PBEsol run on monoclinic PtZn₄Co₄ in Cm, no. 8 finished: volume per atom = 12.1 Å³ per atom
HSE06 run on tetragonal BaPdCuSb₂(1 0 0) slab in P4/nmm, no. 129, 7.0 Å thick film (remark: doubtful: it includes the strain energy of another functional's geometry) finished: surface formation energy = 0.75 J m-2